Computed values

formula & system & method & remark & thermochemical threshold at 0 K [eV] \\
\hline
gas-phase dissociative ionization e⁻ + Ti(vinyl)Cl3 → TiCl3 + C2H3⁺ + 2 e⁻ & - & CCSD(T)//ωB97X-D3(BJ) & not checked against measurements; some of this molecule's thresholds have a large triples correction & 11.34 \\
Mn(CO)₂ + I⁻ channel of DEA to gaseous MnI(CO)₂ & - & ωB97M-V//ωB97X-D3(BJ) & not checked against measurements & 0.31 \\
gas-phase dissociative ionization e⁻ + MeSO3H → CH3SO2⁺ + OH + 2 e⁻ & parent molecule: methanesulfonic acid & r²SCAN-D4//ωB97X-D3(BJ) & not checked against measurements & 12.36 \\
gas-phase ion-pair formation e⁻ + ZnCl2(NMe3) → ZnCl2⁻ + NMe3⁺ + e⁻ & - & ωB97M-V//ωB97X-D3(BJ) & not checked against measurements & 7.69 \\